Simulation summary

PtGe2O6 (P2_1/c, No. 14), (10-1)-oriented surface; r2SCAN; γ_surf: 1.50 J/m²